First-principles data

When Ni2CrMoO8 (Amm2) is calculated with r2SCAN, the formation energy is -1.73 eV/atom.